Computed values

Calculations on MgCdSn$_{2}$O$_{4}$ (Pm) with PBE+D3(BJ) yield an electron effective mass m* of 0.43 m₀.

With PBE, we obtain for Li2O (Fm-3m) an electron effective mass m* of 0.52 m₀.

Calculations on Al$_{3}$PAs$_{2}$ (P3m1) with RPBE yield an electron effective mass m* of 0.34 m₀.

Calculations on TaVO$_{5}$ (Pm) with PBEsol+U (remark: doubtful) yield an electron effective mass m* of 0.64 m₀.

Calculations on 2H-WSSe with GFN1-xTB (tight binding) yield an electron effective mass m* of 0.62 m₀.

Calculations on YGaAl$_{2}$N$_{4}$ (P3m1) with r2SCAN yield an electron effective mass m* of 0.25 m₀.

With PBEsol, we obtain for ordered GaP$_{0.4}$As$_{0.6}$ (Cm) (+4.5% uniaxial strain along [100], other dimensions held) an electron effective mass m* of 0.04 m₀.

Calculations on Mg$_{2}$SnSiO$_{6}$ (Cm) with r2SCAN yield an electron effective mass m* of 0.45 m₀.

With PBE, we obtain for Ag$_{6}$BiSbSe$_{6}$ (R3) (+1.5% shear strain between [11-20] and [1-100]) (remark: doubtful) an electron effective mass m* of 0.39 m₀.

Calculations on Mg$_{2}$TiGeO$_{6}$ (R3) (-2.4% biaxial strain in the (10-10) plane) with PBE+U yield an electron effective mass m* of 1.43 m₀.

Calculations on LaScO$_{3}$ (lanthanum scandate) (P$\bar{3}$m1) (on the lattice of LaYO3) with PBEsol yield an electron effective mass m* of 1.66 m₀.

With PBEsol, we obtain for MgCd$_{2}$ZnS$_{4}$ (P3m1) an electron effective mass m* of 0.17 m₀.